{"compound": "ordered TiPdIn₀.₅Ga₀.₅", "space_group": "P-6m2", "method": "r²SCAN", "average DOS within approximately ±0.4 eV of the Fermi level [states/eV per atom]": 0.684}